With optB88-vdW, we obtain for In₃Al₂P₄Sb [R3m, No. 160] a density of states within about 0.2 eV of the Fermi energy of 0.066 states/eV per atom.

With PBEsol, we obtain for Ge3SnC4 [Pm] a density of states within about 0.2 eV of the Fermi energy of 0.255 states/eV per atom.

Calculations on Ir2CuAl [P4mm] (on the lattice of Ag2CuAl) with PBEsol yield a density of states within about 0.2 eV of the Fermi energy of 0.899 states/eV per atom, an average Fermi velocity of 3.024 10⁵ m/s, a polarization-averaged intraband plasma energy of 4.552 eV, an in-plane Drude plasma frequency of 5.233 eV, an intraband plasma energy for polarisation parallel to the c axis of 2.720 eV and an orientation-averaged ρλ product of 9.756 10⁻¹⁶ Ω m².

With r²SCAN+rVV10, we obtain for SrZn4 [I4/mmm] a density of states within about 0.2 eV of the Fermi energy of 0.335 states/eV per atom.